DFT results

| Formula | Symmetry | Case | Functional | Remark | p-orbital spin population in the atom's PAW sphere [electrons] |
|---|---|---|---|---|---|
| monoclinic HfO2 | P21/c | Ba on Hf's site next to C on O's site, charge +1, spin 1/2, on the O site with 3 Hf at a mean 2.08 Å, about C1 symmetry, nucleus: O with 1 C at 1.40 Å and 3 Hf at 2.23 to 2.40 Å, 1.4 Å from the atom with the most spin | DFT-HSE06 | this charge is never the stable one | 0.068 |